Simulation summary

Calculations on MoSi2-type Hf2Cu in I4/mmm, tetragonal with DFT (PBEsol) (remark: without LO-TO splitting) yield a highest phonon wavenumber at q = 0 (without LO–TO splitting) of 162 cm⁻¹.

With DFT (LDA), we obtain for FeNiS4 in P2/m (+1% uniaxial strain along [100], other dimensions held) a density of states N(E) averaged over approximately E_F ± 0.2 eV of 0.555 states/eV per atom, a strain energy E_s of 1.012 meV per atom and a uniaxial stress (tension positive) of 2.628 GPa.